Compound & Case & Functional & Remark & log10(ν / s⁻¹) of the reaction out of the adsorbed state at 250 °C & log10 k$_{fwd}$ (k$_{fwd}$ in s⁻¹, adsorbed reactant) at 250 °C \\
\hline
clean copper (111) surface & reaction Ru(EtCp)2 → Ru(EtCp)* + EtCp* (Ru(EtCp)2 = bis(ethylcyclopentadienyl)ruthenium) at a full inhibitor layer of 1-hexene (bound by BuCHCH2 → C6H11* + ½ H2; 2.7 per nm²), less one molecule per cell,, 1.48 nm² slab cell, gas phase at 10 Pa & transition-state theory on r2SCAN+rVV10 & not checked against measurements; from a constrained structure, not a true saddle; the inhibitors move aside, over an unknown barrier; with estimated vibrations & 13.9 & -3.4 \\